Simulation summary

With ωB97M-V//ωB97X-D3(BJ), we obtain for gaseous Nb(SiMe3)Cl4 (name: tetrachloro(trimethylsilyl)niobium) a contribution of niobium 4d atomic orbitals to the molecular orbital that loses an electron on vertical ionization of 38 %, a contribution of silicon 3p atomic orbitals to the molecular orbital that loses an electron on vertical ionization of 23 %, a contribution of chlorine 3p atomic orbitals to the molecular orbital that loses an electron on vertical ionization of 17 %, a contribution of carbon 2p atomic orbitals to the molecular orbital that loses an electron on vertical ionization of 9 %, a contribution of hydrogen 1s atomic orbitals to the molecular orbital that loses an electron on vertical ionization of 4 % and a fraction of the vertically ionized orbital outside the occupied free-atom shells of 4 %.